Within SevenNet-l3i5 (machine-learned potential), cadmium mercury telluride (CdHg5Te6) (space group P31m, No. 157) is found to have a G_VRH of 11.43 GPa, a VRH Young's modulus of 30.79 GPa, a max. Γ phonon freq. (computed cell) of 133.1 cm⁻¹, a ΔH_mix relative to CdTe (P63mc) and HgTe (P63mc) of 1.866 meV per atom, a Poisson's ratio (Hill) of 0.347 and a longitudinal wave velocity of the polycrystalline aggregate of 2.634 km s⁻¹.